First-principles data

MoCo$_{3}$Si$_{4}$ in R3 | PET-OMat-S (machine-learned potential) | C$_{44}$ 89.58 GPa | Hill-averaged Poisson ratio 0.296 | aggregate compressional wave velocity V$_{P}$ 6.736 km/s | transverse sound velocity v$_{t}$ of the polycrystalline aggregate 3.626 km/s | elastic-constant Debye temperature T$_{D}$ 525.1 K
BaEu4Li in P4/mmm | SevenNet-l3i5 (machine-learned potential) | C$_{44}$ 8.54 GPa | Hill-averaged Poisson ratio 0.248 | aggregate compressional wave velocity V$_{P}$ 1.903 km/s | transverse sound velocity v$_{t}$ of the polycrystalline aggregate 1.101 km/s | elastic-constant Debye temperature T$_{D}$ 102.6 K
Sr$_{2}$ZnAl in R3m | PET-OMat-S (machine-learned potential) | C$_{44}$ 8.53 GPa | Hill-averaged Poisson ratio 0.319 | aggregate compressional wave velocity V$_{P}$ 3.465 km/s | transverse sound velocity v$_{t}$ of the polycrystalline aggregate 1.788 km/s | elastic-constant Debye temperature T$_{D}$ 180.6 K
InAlS$_{3}$ in R3c | PET-OMat-S (machine-learned potential) | C$_{44}$ 29.13 GPa | Hill-averaged Poisson ratio 0.309 | aggregate compressional wave velocity V$_{P}$ 5.628 km/s | transverse sound velocity v$_{t}$ of the polycrystalline aggregate 2.956 km/s | elastic-constant Debye temperature T$_{D}$ 363.1 K